Relaxed structures from a DFT study of interstitial O at the Si core of the Frank partial of vacancy type in SiC (P63mc)

They can include metastable forms and reference structures, such as a clean host or a free molecule. Learned potentials proposed many of the starting structures, and made any amorphous part.

The defect in the perfect supercell (C384OSi384), relaxed in r2SCAN:
769
Lattice="15.992 -20.1532 0 15.992 20.1532 0 0 0 12.3107" pbc="T T T"
Si 17.844 -17.569 -0.001
C 17.802 -15.699 0
Si 16.002 -15.118 0
C 10.662 -13.232 -0.001
C 15.996 -13.229 -0.001
C 21.329 -13.221 -0.001
Si 14.217 -12.6 -0.001
Si 19.552 -12.59 0
C 8.885 -10.703 0
C 14.215 -10.705 0
C 19.547 -10.698 0
Si 10.662 -10.081 0
Si 15.992 -10.079 0
Si 21.323 -10.076 0
C 10.661 -8.192 0
C 15.99 -8.191 0
C 21.319 -8.189 0
Si 7.108 -7.558 0.001
Si 12.438 -7.561 0
Si 17.766 -7.559 0
Si 23.096 -7.559 0
C 7.109 -5.663 0.001
C 12.438 -5.666 0.001
C 17.765 -5.665 0
C 23.092 -5.666 0
Si 5.333 -5.037 0.002
Si 10.663 -5.041 0.001
Si 15.989 -5.041 0.001
Si 21.316 -5.041 0
Si 26.641 -5.048 0
C 10.665 -3.152 0.001
C 15.989 -3.152 0.001
C 21.313 -3.152 0.001
C 26.63 -3.158 -0.001
C 5.339 -3.148 0.002
Si 3.566 -2.513 0.004
Si 8.891 -2.52 0.001
Si 14.215 -2.521 0.001
Si 19.538 -2.521 0.001
Si 24.855 -2.524 0
C 3.599 -0.614 0.002
C 8.896 -0.624 0.001
C 14.216 -0.626 0.001
C 19.536 -0.626 0.001
C 24.841 -0.63 -0.001
Si 5.368 0.006 -0.001
Si 10.671 -0.001 0.001
Si 15.991 -0.001 0.001
Si 21.311 -0.002 0.001
Si 26.613 -0.014 0.006
Si 0.397 0.142 0.043
C 5.356 1.896 0.001
C 10.671 1.888 0.001
C 15.993 1.888 0.001
C 21.318 1.887 0.001
Si 7.129 2.524 0.001
Si 12.445 2.519 0.001
Si 17.769 2.52 0.001
Si 23.095 2.517 0
C 7.121 4.418 0
C 12.444 4.414 0.001
C 17.77 4.415 0.001
C 23.098 4.412 0
Si 5.346 5.046 0
Si 10.668 5.038 0
Si 15.995 5.039 0.001
Si 21.322 5.038 0
C 10.665 6.926 0
C 15.994 6.928 0
C 21.322 6.927 0
Si 8.887 7.557 0
Si 14.217 7.558 0
Si 19.546 7.56 0
Si 24.877 7.555 0
C 8.883 9.45 0
C 14.215 9.452 0
C 19.545 9.456 0
Si 10.659 10.072 0
Si 15.991 10.079 0
Si 21.322 10.078 0
C 10.655 11.958 0
C 15.988 11.968 0.001
C 21.322 11.967 0
Si 12.43 12.586 0
Si 17.762 12.607 0.001
C 17.755 14.509 0.002
Si 15.972 15.139 0.003
C 15.94 17.057 0.003
O 30.964 -0.366 0.558
Si 15.116 -17.654 1.528
C 15.106 -15.752 1.534
Si 13.329 -15.125 1.534
Si 18.678 -15.098 1.545
C 13.328 -13.234 1.537
C 18.666 -13.216 1.542
Si 11.551 -12.601 1.538
Si 16.884 -12.596 1.539
C 11.55 -10.706 1.539
C 16.881 -10.702 1.539
C 22.211 -10.7 1.539
Si 7.996 -10.079 1.539
Si 13.327 -10.081 1.538
Si 18.657 -10.077 1.539
C 7.996 -8.19 1.539
C 13.326 -8.192 1.539
C 18.655 -8.19 1.539
C 23.983 -8.191 1.539
Si 9.773 -7.56 1.539
Si 15.102 -7.56 1.539
Si 20.431 -7.559 1.539
Si 25.759 -7.563 1.539
C 9.774 -5.665 1.54
C 15.102 -5.666 1.539
C 20.429 -5.665 1.539
C 25.754 -5.669 1.54
Si 7.999 -5.04 1.54
Si 13.326 -5.042 1.539
Si 18.653 -5.041 1.539
Si 23.979 -5.043 1.54
C 8.003 -3.151 1.54
C 13.327 -3.153 1.54
C 18.651 -3.152 1.54
C 23.973 -3.154 1.542
C 2.672 -3.146 1.538
Si 6.229 -2.518 1.542
Si 11.553 -2.521 1.54
Si 16.876 -2.521 1.54
Si 22.198 -2.521 1.541
C 6.242 -0.622 1.544
C 11.556 -0.626 1.54
C 16.877 -0.626 1.54
C 22.192 -0.627 1.541
Si 8.015 0.001 1.542
Si 13.33 -0.001 1.54
Si 18.651 -0.001 1.54
Si 23.965 -0.005 1.545
C 2.716 1.911 1.543
C 8.012 1.89 1.541
C 13.332 1.888 1.54
C 18.655 1.888 1.54
C 23.98 1.885 1.54
C 29.314 1.859 1.521
Si 4.481 2.537 1.545
Si 9.786 2.52 1.54
Si 15.107 2.52 1.54
Si 20.431 2.519 1.54
Si 25.759 2.513 1.54
C 4.463 4.427 1.541
C 9.782 4.415 1.54
C 15.107 4.415 1.539
C 20.434 4.415 1.539
C 25.763 4.408 1.537
Si 8.006 5.04 1.54
Si 13.331 5.038 1.539
Si 18.658 5.039 1.539
Si 23.987 5.035 1.539
C 8 6.927 1.539
C 13.329 6.926 1.539
C 18.658 6.929 1.539
C 23.988 6.924 1.539
Si 6.224 7.56 1.54
Si 11.552 7.557 1.539
Si 16.881 7.56 1.539
Si 22.211 7.558 1.539
C 11.55 9.45 1.539
C 16.88 9.455 1.539
C 22.211 9.453 1.539
Si 7.995 10.074 1.539
Si 13.326 10.075 1.539
Si 18.656 10.081 1.538
C 13.323 11.962 1.54
C 18.654 11.972 1.538
Si 15.1 12.599 1.539
Si 20.433 12.599 1.539
C 15.092 14.496 1.54
C 20.434 14.493 1.539
Si 18.657 15.122 1.54
Si 16.895 17.671 1.536
C 29.271 -3.195 1.561
Si 27.495 -2.533 1.556
C 1.086 -0.594 1.61
C 27.415 -0.641 1.591
Si 2.797 0.02 1.589
Si 29.169 -0.032 1.566
Si 13.302 15.088 1.551
C 16.002 -18.27 3.068
Si 17.785 -17.632 3.073
C 17.777 -15.737 3.074
Si 15.995 -15.122 3.073
C 10.662 -13.232 3.077
C 15.994 -13.232 3.075
C 21.329 -13.222 3.08
Si 14.216 -12.602 3.075
Si 19.551 -12.59 3.081
C 8.884 -10.703 3.078
C 14.215 -10.706 3.077
C 19.547 -10.698 3.079
Si 10.662 -10.081 3.077
Si 15.991 -10.08 3.077
Si 21.323 -10.077 3.079
C 10.661 -8.192 3.078
C 15.99 -8.191 3.078
C 21.319 -8.189 3.078
Si 7.108 -7.558 3.078
Si 12.438 -7.561 3.078
Si 17.766 -7.559 3.078
Si 23.095 -7.56 3.078
C 7.11 -5.664 3.079
C 12.439 -5.666 3.078
C 17.765 -5.665 3.078
C 23.091 -5.666 3.079
Si 26.638 -5.051 3.084
Si 5.334 -5.039 3.078
Si 10.663 -5.041 3.079
Si 15.989 -5.041 3.078
Si 21.315 -5.041 3.079
C 5.341 -3.151 3.08
C 10.665 -3.153 3.079
C 15.989 -3.152 3.078
C 21.312 -3.152 3.08
C 26.624 -3.166 3.091
Si 3.568 -2.515 3.082
Si 8.891 -2.52 3.08
Si 14.215 -2.521 3.078
Si 19.537 -2.52 3.079
Si 24.851 -2.524 3.087
C 3.629 -0.621 3.119
C 8.897 -0.625 3.082
C 14.216 -0.626 3.078
C 19.535 -0.626 3.079
C 24.825 -0.63 3.099
C 30.18 -0.636 3.063
Si 0.011 -0.004 3.059
Si 5.381 0.004 3.099
Si 10.671 -0.001 3.08
Si 15.991 -0.001 3.078
Si 21.31 -0.002 3.081
Si 26.589 -0.006 3.11
C 5.358 1.893 3.085
C 10.671 1.888 3.079
C 15.993 1.888 3.078
C 21.317 1.888 3.079
C 26.641 1.884 3.083
Si 7.129 2.524 3.083
Si 12.446 2.519 3.079
Si 17.769 2.52 3.078
Si 23.094 2.518 3.079
Si 28.427 2.506 3.07
C 7.121 4.418 3.08
C 12.444 4.414 3.078
C 17.77 4.415 3.078
C 23.098 4.413 3.078
C 28.431 4.403 3.072
Si 5.345 5.044 3.082
Si 10.668 5.038 3.079
Si 15.995 5.039 3.078
Si 21.322 5.039 3.078
Si 26.653 5.031 3.076
C 10.665 6.926 3.078
C 15.994 6.928 3.078
C 21.322 6.928 3.078
Si 8.888 7.557 3.079
Si 14.217 7.558 3.078
Si 19.546 7.56 3.078
Si 24.877 7.555 3.077
C 8.883 9.45 3.078
C 14.216 9.452 3.078
C 19.545 9.456 3.077
Si 10.66 10.072 3.078
Si 15.991 10.079 3.078
Si 21.322 10.078 3.078
C 10.655 11.957 3.079
C 15.99 11.968 3.077
C 21.322 11.966 3.078
Si 12.43 12.585 3.082
Si 17.766 12.602 3.078
C 12.421 14.472 3.088
C 17.765 14.498 3.077
Si 15.988 15.127 3.073
C 15.989 17.022 3.069
Si 14.198 17.628 3.069
Si 15.105 -17.642 4.608
C 15.106 -15.746 4.613
Si 13.328 -15.123 4.612
Si 18.663 -15.115 4.615
C 13.328 -13.233 4.614
C 18.661 -13.227 4.616
Si 11.551 -12.6 4.615
Si 16.882 -12.599 4.615
C 11.55 -10.705 4.616
C 16.88 -10.704 4.616
C 22.211 -10.701 4.617
Si 7.996 -10.078 4.617
Si 13.326 -10.082 4.616
Si 18.656 -10.078 4.617
C 7.996 -8.19 4.617
C 13.326 -8.192 4.616
C 18.654 -8.19 4.617
C 23.983 -8.192 4.617
Si 9.773 -7.56 4.617
Si 15.102 -7.561 4.617
Si 20.43 -7.559 4.617
Si 25.758 -7.564 4.618
C 9.774 -5.665 4.617
C 15.102 -5.666 4.617
C 20.427 -5.665 4.617
C 25.751 -5.672 4.62
Si 7.998 -5.041 4.618
Si 13.326 -5.042 4.617
Si 18.652 -5.041 4.617
Si 23.976 -5.044 4.62
C 8.003 -3.152 4.619
C 13.328 -3.153 4.617
C 18.65 -3.152 4.617
C 23.969 -3.157 4.623
C 29.306 -3.157 4.614
C 2.666 -3.144 4.617
Si 6.229 -2.519 4.621
Si 11.553 -2.521 4.618
Si 16.875 -2.52 4.617
Si 22.195 -2.521 4.621
Si 27.526 -2.526 4.618
C 0.892 -0.62 4.616
C 6.251 -0.625 4.633
C 11.557 -0.626 4.618
C 16.875 -0.626 4.617
C 22.187 -0.626 4.625
C 27.523 -0.631 4.623
Si 2.679 0.001 4.621
Si 8.019 0 4.625
Si 13.331 -0.001 4.617
Si 18.65 -0.001 4.618
Si 23.958 -0.002 4.629
Si 29.308 -0.013 4.609
C 2.676 1.89 4.615
C 8.012 1.889 4.621
C 13.332 1.888 4.617
C 18.655 1.888 4.617
C 23.978 1.888 4.621
C 29.318 1.879 4.61
Si 4.456 2.521 4.617
Si 9.786 2.52 4.619
Si 15.107 2.52 4.617
Si 20.43 2.52 4.618
Si 25.757 2.519 4.619
C 4.45 4.416 4.616
C 9.782 4.414 4.618
C 15.107 4.415 4.617
C 20.433 4.415 4.617
C 25.762 4.413 4.617
Si 8.006 5.039 4.619
Si 13.332 5.038 4.617
Si 18.658 5.04 4.617
Si 23.986 5.037 4.617
C 8.001 6.927 4.618
C 13.33 6.926 4.617
C 18.658 6.929 4.617
C 23.987 6.926 4.617
Si 6.224 7.559 4.618
Si 11.553 7.556 4.617
Si 16.881 7.56 4.617
Si 22.211 7.558 4.617
C 11.55 9.45 4.617
C 16.88 9.455 4.616
C 22.21 9.453 4.617
Si 7.995 10.074 4.617
Si 13.328 10.074 4.617
Si 18.657 10.08 4.616
C 13.326 11.961 4.618
C 18.655 11.969 4.616
Si 15.101 12.599 4.615
Si 20.433 12.598 4.617
C 15.099 14.496 4.614
C 20.433 14.494 4.617
Si 13.316 15.11 4.616
Si 18.656 15.12 4.616
Si 16.878 17.641 4.615
C 30.204 -0.629 6.149
Si 28.428 2.513 6.149
C 15.996 -18.267 6.151
Si 17.775 -17.635 6.153
C 17.774 -15.74 6.154
Si 15.995 -15.119 6.152
C 10.662 -13.229 6.155
C 15.994 -13.231 6.153
C 21.327 -13.226 6.155
Si 14.216 -12.6 6.153
Si 19.549 -12.596 6.155
C 8.884 -10.702 6.156
C 14.215 -10.705 6.154
C 19.545 -10.702 6.155
Si 10.661 -10.08 6.155
Si 15.991 -10.081 6.154
Si 21.322 -10.078 6.155
C 10.661 -8.191 6.156
C 15.99 -8.192 6.155
C 21.317 -8.191 6.156
Si 7.107 -7.557 6.156
Si 12.438 -7.561 6.155
Si 17.766 -7.559 6.155
Si 23.093 -7.561 6.156
C 7.108 -5.662 6.156
C 12.439 -5.666 6.156
C 17.765 -5.665 6.156
C 23.088 -5.668 6.156
Si 5.331 -5.037 6.156
Si 10.663 -5.042 6.156
Si 15.989 -5.041 6.156
Si 21.313 -5.042 6.156
Si 26.643 -5.046 6.155
C 10.665 -3.153 6.157
C 15.989 -3.152 6.156
C 21.308 -3.154 6.157
C 26.639 -3.157 6.156
C 5.333 -3.148 6.157
Si 3.555 -2.516 6.157
Si 8.891 -2.521 6.158
Si 14.215 -2.521 6.156
Si 19.535 -2.521 6.157
Si 24.862 -2.523 6.157
C 3.563 -0.622 6.161
C 8.902 -0.626 6.16
C 14.216 -0.626 6.156
C 19.532 -0.625 6.157
C 24.861 -0.628 6.159
Si 0.001 -0.003 6.153
Si 5.344 0 6.159
Si 10.674 -0.001 6.158
Si 15.991 -0.001 6.156
Si 21.304 -0.001 6.158
Si 26.64 -0.005 6.158
C 5.342 1.889 6.156
C 10.672 1.887 6.157
C 15.993 1.888 6.156
C 21.316 1.889 6.157
C 26.649 1.885 6.156
Si 7.12 2.52 6.156
Si 12.446 2.519 6.156
Si 17.768 2.52 6.156
Si 23.092 2.521 6.157
C 7.115 4.414 6.156
C 12.445 4.414 6.156
C 17.77 4.415 6.156
C 23.097 4.415 6.156
C 28.431 4.409 6.152
Si 5.338 5.039 6.155
Si 10.669 5.038 6.156
Si 15.995 5.039 6.156
Si 21.321 5.039 6.156
Si 26.653 5.035 6.154
C 10.665 6.926 6.156
C 15.994 6.928 6.156
C 21.322 6.928 6.156
Si 8.889 7.557 6.156
Si 14.218 7.557 6.155
Si 19.546 7.56 6.156
Si 24.877 7.556 6.155
C 8.885 9.45 6.156
C 14.216 9.45 6.155
C 19.545 9.456 6.156
Si 10.662 10.072 6.155
Si 15.992 10.079 6.155
Si 21.322 10.078 6.156
C 10.658 11.959 6.155
C 15.99 11.969 6.155
C 21.321 11.967 6.156
Si 12.434 12.591 6.155
Si 17.767 12.6 6.156
C 12.43 14.485 6.154
C 17.766 14.495 6.156
Si 15.988 15.118 6.155
C 15.989 17.006 6.155
Si 14.207 17.629 6.15
Si 15.107 -17.636 7.688
C 15.107 -15.742 7.692
Si 13.328 -15.119 7.691
Si 18.664 -15.115 7.693
C 13.328 -13.231 7.693
C 18.661 -13.227 7.693
Si 11.55 -12.599 7.694
Si 16.882 -12.598 7.692
C 11.55 -10.704 7.694
C 16.88 -10.704 7.693
C 22.211 -10.702 7.693
Si 7.996 -10.078 7.695
Si 13.327 -10.081 7.694
Si 18.656 -10.078 7.693
C 7.995 -8.189 7.695
C 13.326 -8.192 7.694
C 18.654 -8.19 7.694
C 23.982 -8.193 7.694
Si 9.773 -7.56 7.695
Si 15.102 -7.561 7.694
Si 20.43 -7.559 7.694
Si 25.758 -7.564 7.692
C 9.773 -5.665 7.695
C 15.102 -5.666 7.695
C 20.427 -5.665 7.695
C 25.751 -5.672 7.69
Si 7.997 -5.04 7.695
Si 13.326 -5.042 7.695
Si 18.652 -5.041 7.695
Si 23.976 -5.044 7.692
C 8 -3.151 7.696
C 13.328 -3.153 7.695
C 18.65 -3.152 7.695
C 23.97 -3.156 7.691
C 29.307 -3.155 7.689
C 2.664 -3.145 7.697
Si 6.224 -2.519 7.696
Si 11.553 -2.521 7.695
Si 16.875 -2.521 7.695
Si 22.196 -2.521 7.693
Si 27.528 -2.526 7.691
C 0.89 -0.62 7.7
C 6.236 -0.624 7.693
C 11.558 -0.626 7.696
C 16.875 -0.626 7.696
C 22.193 -0.626 7.693
C 27.531 -0.63 7.695
Si 2.672 0.002 7.695
Si 8.011 -0.001 7.694
Si 13.332 -0.001 7.696
Si 18.649 -0.001 7.696
Si 23.966 -0.002 7.691
Si 29.314 -0.006 7.683
C 2.675 1.89 7.693
C 8.009 1.888 7.693
C 13.332 1.888 7.695
C 18.654 1.889 7.695
C 23.981 1.888 7.694
C 29.32 1.884 7.689
Si 4.454 2.521 7.693
Si 9.784 2.519 7.694
Si 15.107 2.52 7.695
Si 20.43 2.521 7.695
Si 25.76 2.518 7.693
C 4.45 4.415 7.694
C 9.781 4.414 7.694
C 15.107 4.415 7.695
C 20.433 4.416 7.695
C 25.763 4.412 7.693
Si 8.004 5.038 7.693
Si 13.332 5.038 7.695
Si 18.658 5.04 7.695
Si 23.986 5.037 7.694
C 8 6.926 7.694
C 13.33 6.926 7.695
C 18.658 6.929 7.695
C 23.988 6.926 7.694
Si 6.223 7.558 7.693
Si 11.553 7.556 7.694
Si 16.881 7.56 7.695
Si 22.211 7.559 7.695
C 11.55 9.45 7.694
C 16.88 9.455 7.694
C 22.21 9.454 7.695
Si 7.995 10.073 7.694
Si 13.328 10.073 7.693
Si 18.656 10.08 7.695
C 13.326 11.959 7.691
C 18.655 11.969 7.695
Si 15.1 12.598 7.695
Si 20.433 12.599 7.695
C 15.098 14.494 7.695
C 20.432 14.494 7.696
Si 13.316 15.108 7.691
Si 18.655 15.119 7.696
Si 16.876 17.639 7.696
Si 15.992 -20.145 9.239
C 16.003 -18.262 9.228
Si 17.785 -17.629 9.232
C 17.777 -15.735 9.235
Si 15.997 -15.117 9.232
C 10.662 -13.23 9.233
C 15.995 -13.229 9.232
C 21.328 -13.224 9.231
Si 14.216 -12.6 9.232
Si 19.551 -12.591 9.229
C 8.884 -10.703 9.233
C 14.215 -10.705 9.232
C 19.547 -10.699 9.231
Si 10.661 -10.08 9.233
Si 15.992 -10.08 9.232
Si 21.323 -10.077 9.232
C 10.661 -8.191 9.233
C 15.99 -8.191 9.233
C 21.319 -8.19 9.233
Si 7.107 -7.557 9.234
Si 12.438 -7.561 9.233
Si 17.766 -7.559 9.233
Si 23.095 -7.56 9.233
C 7.107 -5.662 9.235
C 12.438 -5.666 9.233
C 17.765 -5.665 9.234
C 23.091 -5.666 9.233
Si 26.638 -5.051 9.226
Si 5.33 -5.037 9.235
Si 10.662 -5.041 9.234
Si 15.989 -5.041 9.234
Si 21.315 -5.041 9.233
C 10.665 -3.152 9.234
C 15.989 -3.152 9.234
C 21.312 -3.153 9.233
C 26.626 -3.164 9.22
C 5.333 -3.148 9.236
Si 3.556 -2.517 9.236
Si 8.89 -2.52 9.234
Si 14.215 -2.521 9.234
Si 19.537 -2.521 9.233
Si 24.854 -2.525 9.227
C 3.582 -0.621 9.223
C 8.896 -0.625 9.233
C 14.216 -0.626 9.235
C 19.536 -0.625 9.233
C 24.844 -0.629 9.224
C 30.201 -0.63 9.228
Si 5.356 0.002 9.229
Si 10.671 -0.001 9.233
Si 15.991 -0.001 9.235
Si 21.31 -0.001 9.233
Si 26.613 -0.007 9.218
C 5.35 1.891 9.229
C 10.671 1.888 9.233
C 15.993 1.888 9.234
C 21.317 1.888 9.233
C 26.649 1.884 9.231
Si 7.124 2.521 9.231
Si 12.445 2.519 9.233
Si 17.768 2.52 9.234
Si 23.094 2.519 9.233
Si 28.431 2.519 9.226
C 7.118 4.416 9.232
C 12.444 4.414 9.233
C 17.77 4.415 9.234
C 23.098 4.414 9.233
C 28.431 4.412 9.23
Si 5.342 5.042 9.23
Si 10.668 5.038 9.233
Si 15.995 5.039 9.234
Si 21.322 5.039 9.233
Si 26.652 5.035 9.232
C 10.665 6.926 9.233
C 15.994 6.928 9.233
C 21.322 6.928 9.233
Si 8.888 7.556 9.233
Si 14.217 7.558 9.233
Si 19.546 7.561 9.234
Si 24.877 7.556 9.233
C 8.883 9.449 9.233
C 14.216 9.452 9.233
C 19.545 9.456 9.234
Si 10.659 10.071 9.233
Si 15.991 10.079 9.233
Si 21.322 10.078 9.234
C 10.654 11.956 9.232
C 15.99 11.968 9.234
C 21.321 11.967 9.234
Si 12.43 12.582 9.226
Si 17.766 12.602 9.234
C 12.42 14.466 9.217
C 17.764 14.498 9.236
Si 15.986 15.121 9.236
C 15.985 17.015 9.239
Si 14.198 17.624 9.231
C 29.264 -3.212 10.73
C 27.469 -0.641 10.747
Si 29.222 0.003 10.704
Si 15.127 -17.637 10.767
C 15.109 -15.742 10.771
Si 13.329 -15.121 10.771
Si 18.676 -15.098 10.766
C 13.328 -13.232 10.771
C 18.665 -13.216 10.768
Si 11.551 -12.6 10.772
Si 16.884 -12.596 10.771
C 11.55 -10.705 10.772
C 16.881 -10.702 10.771
C 22.211 -10.7 10.771
Si 7.996 -10.078 10.772
Si 13.327 -10.081 10.772
Si 18.657 -10.077 10.771
C 7.996 -8.189 10.772
C 13.326 -8.192 10.772
C 18.655 -8.19 10.772
C 23.983 -8.191 10.772
Si 9.773 -7.56 10.772
Si 15.102 -7.56 10.772
Si 20.431 -7.559 10.772
Si 25.759 -7.563 10.771
C 9.774 -5.665 10.773
C 15.102 -5.665 10.772
C 20.429 -5.665 10.772
C 25.755 -5.67 10.77
Si 7.998 -5.04 10.773
Si 13.326 -5.042 10.772
Si 18.653 -5.041 10.772
Si 23.978 -5.043 10.771
C 8.002 -3.151 10.773
C 13.327 -3.153 10.773
C 18.651 -3.152 10.773
C 23.973 -3.155 10.77
C 2.66 -3.138 10.78
Si 6.227 -2.518 10.773
Si 11.553 -2.521 10.773
Si 16.876 -2.521 10.773
Si 22.198 -2.521 10.771
Si 27.503 -2.538 10.756
C 0.943 -0.602 10.761
C 6.241 -0.622 10.769
C 11.556 -0.626 10.773
C 16.877 -0.626 10.773
C 22.193 -0.627 10.771
Si 2.731 0.013 10.757
Si 8.013 0.001 10.771
Si 13.33 -0.001 10.773
Si 18.651 -0.001 10.773
Si 23.967 -0.004 10.769
C 2.702 1.903 10.768
C 8.011 1.89 10.771
C 13.332 1.888 10.773
C 18.655 1.888 10.773
C 23.981 1.885 10.771
C 29.328 1.884 10.768
Si 4.474 2.53 10.768
Si 9.785 2.52 10.772
Si 15.107 2.52 10.773
Si 20.431 2.52 10.773
Si 25.759 2.513 10.77
C 4.459 4.423 10.771
C 9.781 4.414 10.772
C 15.107 4.415 10.772
C 20.434 4.415 10.772
C 25.763 4.409 10.771
Si 8.006 5.04 10.771
Si 13.331 5.038 10.772
Si 18.658 5.04 10.772
Si 23.987 5.036 10.772
C 8 6.927 10.771
C 13.329 6.926 10.772
C 18.658 6.929 10.772
C 23.988 6.925 10.772
Si 6.224 7.56 10.771
Si 11.552 7.556 10.772
Si 16.881 7.56 10.772
Si 22.211 7.558 10.772
C 11.55 9.45 10.772
C 16.88 9.455 10.772
C 22.211 9.453 10.772
Si 7.995 10.074 10.771
Si 13.326 10.074 10.771
Si 18.656 10.081 10.773
C 13.323 11.962 10.77
C 18.654 11.972 10.774
Si 15.1 12.598 10.773
Si 20.432 12.6 10.773
C 15.093 14.494 10.772
C 20.431 14.496 10.775
Si 13.3 15.077 10.753
Si 18.652 15.124 10.775
Si 16.87 17.652 10.783
C 16.09 -18.188 12.297
C 29.753 -0.78 12.27
C 26.645 1.878 12.309
Si 28.426 2.506 12.306
C 28.43 4.404 12.307
Si 26.653 5.031 12.309
C 12.424 14.475 12.309
Si 14.084 17.537 12.289
